Computed values

Calculations on the 24 Ga atoms in amorphous indium gallium zinc oxide with an atomic ratio of In:Ga:Zn = 3:2:1 (non-defective cell, melt-quench realization 6) with r²SCAN (remark: such values missed their lab check; a learned potential made the glass) yield an average magnitude of the ⁷¹Ga quadrupole coupling constant C_Q over all Ga atoms of 15.9 MHz, a mean absolute ⁷¹Ga quadrupolar coupling constant C_Q over the 18 sites coordinated by 4 O atoms of 15.9 MHz and a mean absolute ⁷¹Ga quadrupolar coupling constant C_Q over the 5 sites coordinated by 5 O atoms of 14.1 MHz.